First-principles data

Crystal, Space group, System, Method, Result
B2 NiGa, -, compare: structure, LDA against the same structure relaxed again, "E − E_ref (LDA, ref: lower-energy structure in the trial report) 22 meV per atom"
Ba8MgMn3O12, #6, -, r²SCAN+U, ρ 5.81 g/cm3; E_hull (compound itself excluded from the hull) 48 meV per atom